crystal	space group	system	functional	remark	volume [Å³/atom]
Ba2TiSnO6	#38	uniaxially strained by -2% along [001]	rigid-ion Morse (force field)	doubtful	13.3